DFT results

* ZrSi2O6 (C2/c), (001) surface, 5.1 Å film: r²SCAN theoretical Eg^dir 3.981 eV
* ordered SnS0.5Se0.5 (Pmc21, no. 26), isolated sheet, 2 layers: LDA theoretical Eg^dir 1.241 eV
* TaMoReSe6 (Cm), sheet, 3 layers: rVV10 theoretical Eg^dir 0.811 eV
* As2GaIn3N2 (010) surface (Cm, no. 8), 7.7 Å film: HISS theoretical Eg^dir 1.688 eV
* LaLi2NaP2 (10-10) surface (P-3m1, no. 164), 11.1 Å film: PBEsol theoretical Eg^dir 0.728 eV
* K4ThO4 (C2/m), (010) surface, 3.7 Å film: HSEsol+SOC theoretical Eg^dir 2.171 eV
* HfK2Li2Se4 (010) surface (C2/m, no. 12), 4.0 Å film: N12-SX theoretical Eg^dir 3.551 eV
* Cd2F5K (Immm, no. 71): HISS theoretical Eg^dir 6.997 eV
* ClCsF6 (11-20) surface (R-3, no. 148), 3.9 Å film: r²SCAN theoretical Eg^dir 3.211 eV
* AlAsInSb (11-20) surface (P3m1, no. 156), 8.6 Å film: GW (G₀W₀@r²SCAN) theoretical Eg^dir 2.304 eV
* GeHgTe4Tl2 (100) surface (I-42m, no. 121), 12.5 Å film: HISS theoretical Eg^dir 1.409 eV
* HPbOI (Pnma), (010) surface, 8.3 Å film: vdW-DF-C09 theoretical Eg^dir 2.921 eV
* potassium hexafluoroarsenate (KAsF6) (C2/m, no. 12), (010) facet, 11.5 Å film: HSE06 theoretical Eg^dir 8.424 eV
* HfSTe (Pm, no. 6), isolated sheet, 1 layer: r²SCAN+D3(BJ) (remark: doubtful: the cells may differ in a second way, such as a distortion that only some of them made, so their differences needn't come from the stated change) theoretical Eg^dir 0.567 eV
* BiRhSe (P213, no. 198): HSE06 theoretical Eg^dir 1.016 eV
* As2Ga3In2Sb3 (100) surface (Imm2, no. 44), 6.5 Å film: HSE06 theoretical Eg^dir 0.708 eV
* BiIrS (100) surface (Pca21, no. 29), 12.3 Å film: HSE06 theoretical Eg^dir 0.777 eV
* Ag2Se3Sn (010) surface (Cmc21, no. 36), 3.7 Å film: HSE06 theoretical Eg^dir 1.838 eV
* ordered PbSe0.4Te0.6 (11-20) surface (R-3m, no. 166), 8.9 Å film: HSE06 theoretical Eg^dir 1.541 eV
* Cd3S2Te3Zn2 (100) surface (Imm2, no. 44), 8.6 Å film: PBEsol theoretical Eg^dir 1.141 eV
* SiSn (Fmmm), (001) surface, 16.4 Å film, hydrogen-capped: HSE06 theoretical Eg^dir 0.308 eV
* Cl6CsHgIn (11-20) surface (P312, no. 149), 13.5 Å film: HSE06 theoretical Eg^dir 4.326 eV
* Ag2GeMgSe4 (100) surface (I-4, no. 82), 11.9 Å film: HSE06 theoretical Eg^dir 1.858 eV
* MgCdZn3Te5 (Cm), (010) surface, 8.8 Å film: HISS+SOC theoretical Eg^dir 2.827 eV
* Sr2YSbO6 (P21/c), (010) surface, 5.9 Å film: HSE06 theoretical Eg^dir 3.869 eV
* ordered Sr0.2Ca0.8O (010) surface (C2/m, no. 12), 6.8 Å film: HISS theoretical Eg^dir 3.852 eV
* Bi2F8Zn (010) surface (C2/m, no. 12), 3.7 Å film: HISS theoretical Eg^dir 6.107 eV
* KC2N5H4O6 (P1, no. 1): SCAN+rVV10 theoretical Eg^dir 2.978 eV
* In3Ga2As2Sb3 (I-4m2), (100) surface, 4.4 Å film: r²SCAN theoretical Eg^dir 0.651 eV
* MgCdO2 (Pmmn), (100) surface, 9.4 Å film: HISS theoretical Eg^dir 2.366 eV
* cesium silver bismuth chloride (Cs2AgBiCl6) (I4/m, no. 87), (100) facet, 3.8 Å film: HSE06 theoretical Eg^dir 0.640 eV
* ScTaO4 (Pmn21), (100) surface, 7.8 Å film: HISS+SOC theoretical Eg^dir 6.807 eV